First-principles data

Compound, System, Theory, Remark, Transition level above valence band of monolayer MoS2 (+1/0) [eV]
O vacancy near the interface of an amorphous SiO2 layer on a MoS2 monolayer, "2-coordinated site (all Si) in amorphous SiO2, 6.1 Å away from interface 1", r2SCAN+rVV10, one site in one model; one charge is only metastable; the same calculation in HSE06 missed its lab check, -0.08